Computed values

clean TiN (100) facet, reaction MoOCl4 → MoOCl3* + Cl* at a full inhibitor layer of ethanol (bound by EtOH → C2H5O* + ½ H2; 6.7 per nm²), cell footprint 1.78 nm², gas pressure set to 10 Pa by transition-state theory on optB88-vdW//r2SCAN+rVV10 (remark: not checked against measurements; a product has no bond to the surface, and might desorb; each molecule is taken to wait as the bound ion; the adsorbed precursor is ionized, so this holds only at about one per cell; the product can fall back, so it assumes a further step that takes 1 s; with estimated vibrations) → log10 of the net rate per site in s⁻¹ at 250 °C, ignoring competing reactions -3.8, log10 of the net rate per site in s⁻¹ at 400 °C, ignoring competing reactions -4.3, log10 of the net rate per site in s⁻¹ at 550 °C, ignoring competing reactions -6.1
a-SiO2 (4.1 OH/nm²), reaction O-H* + HfCp(OMe)3 → O-Hf(C5H5)(OMe)2* + MeOH (HfCp(OMe)3 = (cyclopentadienyl)trimethoxohafnium) at a full inhibitor layer of bis(dimethylamino)dimethylsilane (bound by SiMe2(NMe2)2 + H* → SiC4H12N* + C2H7N; 2.1 per nm²), less one molecule per cell,, cell footprint 1.45 nm², gas pressure set to 10 Pa by transition-state theory on optB88-vdW//r2SCAN+rVV10 (remark: not checked against measurements; one patch of a glass that a learned potential made; the reference layer relaxed to a lower form; the slab has a lower form; with estimated vibrations) → log10 of the net rate per site in s⁻¹ at 150 °C, ignoring competing reactions 4.0, log10 of the net rate per site in s⁻¹ at 250 °C, ignoring competing reactions 2.7, log10 of the net rate per site in s⁻¹ at 350 °C, ignoring competing reactions 1.4
Cu2O(100) surface bearing 5.6 bridging OH groups per nm², representing the native oxide of copper, reaction Hf(NMe2)4 → Hf(NMe2)3* + NMe2* (Hf(NMe2)4 = tetrakis(dimethylamido)hafnium) at a full inhibitor layer of 3-hexyne (bound by hexyne + H* → C6H11*; 2.8 per nm²), cell footprint 1.43 nm², gas pressure set to 10 Pa by transition-state theory on HSE06-D3(BJ)//r2SCAN+rVV10 (remark: not checked against measurements; a higher saddle may lie on the way; a product has no bond to the surface, and might desorb; a surface atom is drawn up, over an unknown barrier; an unconfirmed saddle; the product can fall back, so it assumes a further step that takes 1 s; with estimated vibrations) → log10 of the net rate per site in s⁻¹ at 150 °C, ignoring competing reactions -34.9, log10 of the net rate per site in s⁻¹ at 250 °C, ignoring competing reactions -31.2, log10 of the net rate per site in s⁻¹ at 350 °C, ignoring competing reactions -29.1
W (110), bare, reaction HfCp(NMe2)3 → Hf(C5H5)(NMe2)2* + NMe2* (HfCp(NMe2)3 = (cyclopentadienyl)tris(dimethylamido)hafnium) at a full inhibitor layer of benzotriazole (bound by benzotriazole → C6H5N3*; 2.0 per nm²), cell footprint 1.48 nm², gas pressure set to 10 Pa by transition-state theory on r2SCAN+rVV10 (remark: not checked against measurements; an unconfirmed saddle; the product can fall back, so it assumes a further step that takes 1 s; with estimated vibrations) → log10 of the net rate per site in s⁻¹ at 150 °C, ignoring competing reactions -23.9, log10 of the net rate per site in s⁻¹ at 250 °C, ignoring competing reactions -23.1, log10 of the net rate per site in s⁻¹ at 350 °C, ignoring competing reactions -22.6